Calculated properties

With LAK ΔSCF on r²SCAN geometries, we obtain for a Zn atom (neighbours O at 1.86, 1.91 and 1.97 Å; nearest metal Zn at 2.72 Å; 2.33 Å from the defect) at an O vacancy (charge +2; the missing O was bonded to 1 In, 1 Ga and 2 Zn; nearest metals Zn at 2.0 Å, Zn at 2.3 Å, In at 2.6 Å, Ga at 2.6 Å and In at 3.3 Å) in amorphous multicomponent oxide with In, Ga and Zn cations in a mole ratio of 3:1:2 (remark: not checked against measurements; a learned potential made the glass; without the cell's charged background, about 0.2 eV higher per unit of positive charge) a core-level Zn 2p binding-energy shift (relative to its element's mean in the defect-free film) of 0.97 eV.
With HSE06 ΔSCF on r²SCAN geometries, we obtain for a Zn atom (neighbours O at 1.91, 1.99 and 2.00 Å; H at 1.62 Å; nearest metal In at 3.01 Å; 1.62 Å from the defect) at an O vacancy holding one H (charge -1; as H on metal; the missing O was bonded to 2 In and 1 Zn; nearest metals Ga at 1.1 Å, Zn at 1.8 Å, Zn at 2.0 Å, In at 3.3 Å and Zn at 3.4 Å) in amorphous multicomponent oxide with In, Ga and Zn cations in a mole ratio of 3:1:1 (remark: not checked against measurements; a learned potential made the glass; it may ionize in a larger cell; metals trap two of the electrons, and in HSE06 such forms are almost never as stable as charge +1; without the cell's charged background, about 0.2 eV higher per unit of positive charge) a core-level Zn 2p binding-energy shift (relative to its element's mean in the defect-free film) of -0.06 eV.